Calculated properties

formula & case & method & remark & result \\
\hline
amorphous oxide with a metal composition of In:Ga:Zn = 1:2:1 & Ga atom (bonded to 4 O; 3.64 Å from the defect) at interstitial H (charge +1; as a hydroxyl; nearest metals In at 2.7 Å, Ga at 2.9 Å, In at 2.9 Å, Ga at 3.2 Å and Ga at 3.3 Å) & r²SCAN & not checked against measurements; a learned potential made the glass; includes a lasting rearrangement of the glass; without the cell's charged background, about 0.2 eV higher per unit of positive charge; with the core hole its sign may differ & initial-state Ga 1s binding-energy shift (relative to its element's mean in the defect-free film) 0.24 eV; initial-state Ga 1s binding-energy shift (relative to the same atom without the defect) 0.19 eV \\
product complex (PC) for the silylation MoOF$_4$(g) + SiH$_4$(g) → MoO(SiH$_3$)F$_3$(g) + HF(g) & calculated as a singlet & ωB97X-D3(BJ) & - & Mo-F distance (bond that the reaction breaks) 2.66 Å; Mo-F Mayer bond order (bond that the reaction breaks) 0.20; H-Si distance (bond that the reaction breaks) 3.98 Å; H-Si Mayer bond order (bond that the reaction breaks) 0.00; Mo-Si distance (bond that the reaction forms) 2.56 Å; Mo-Si Mayer bond order (bond that the reaction forms) 0.91 \\
GaN & Mg$_\text{Ga}$-V$_\text{Ga}$ associate, charge -1, spin 3/2, about C1 symmetry, nucleus: Ga with 4 N at 1.93 to 1.95 Å, 3.85 Å from the atom with the most spin & DD-PBE0 on HSE06 geometries & - & quadrupole coupling eQVzz/h of ⁶⁹Ga 10.6 MHz; net spin on the atom (in its Voronoi cell) -0.003 electrons \\
gas-phase oxidative addition Ru(CH3)Cp(CO) + SiH2Cl2 → Ru(SiH2Cl)(CH3)CpCl(CO) & - & ωB97M-V//ωB97X-D3(BJ) & this method missed its lab check on transition metals' reaction enthalpies; the bond is only partly broken in the product & reaction enthalpy at 298 K -94.5 kJ/mol; Gibbs energy of reaction at 100 °C and 1 bar -20.1 kJ/mol; Gibbs energy of reaction at 200 °C and 1 bar -0.2 kJ/mol; Gibbs energy of reaction at 300 °C and 1 bar 19.6 kJ/mol; Gibbs energy of reaction at 400 °C and 1 bar 39.2 kJ/mol \\
amorphous oxide with a metal composition of In:Ga:Zn = 2:1:1 & O atom (bonded to 3 In and 1 Zn; 2.71 Å from the defect) at interstitial H (charge -1; as a hydroxyl; nearest metals In at 2.6 Å, Zn at 2.6 Å, In at 2.6 Å, In at 2.6 Å and Zn at 2.7 Å) & LAK on r2SCAN geometries & such values missed their lab check; a learned potential made the glass; it may ionize in a larger cell; metals trap two of the electrons, and in HSE06 such forms are almost never as stable as charge +1 & quadrupole coupling C_Q of ¹⁷O 2.38 MHz \\
surface reaction RhF$_6$* + Zn* ⟶ RhF$_5$* + ZnF* on the Rh(111) slab & - & optB88-vdW//rev-vdW-DF2 & the same calculation in rev-vdW-DF2 missed its lab check; the path may rise further; a lower minimum lies just before the saddle; only an estimate, as no saddle converged; the top lies below the separated reactants or products & activation barrier from the separately adsorbed reactants -0.15 eV \\
dissociative electron ionisation of an isolated C$_2$HF$_3$ molecule giving neutral C$_2$F$_3$, H⁺ and 2 outgoing electrons & parent molecule: trifluoroethylene & r2SCAN-D4//ωB97X-D3(BJ) & - & thermochemical threshold energy at 0 K 18.39 eV \\
Li + Tc system (two neutral atoms in free space) & lowest potential curve found, separated-atom asymptote set to zero & scalar-relativistic PBE0 & not checked against measurements & interaction energy (0.35 Å apart) 797.6 eV; interaction energy (0.4 Å apart) 565.0 eV; interaction energy (0.45 Å apart) 407.0 eV; interaction energy (0.5 Å apart) 298.7 eV; interaction energy (0.6 Å apart) 170.0 eV; interaction energy (0.7 Å apart) 102.3 eV \\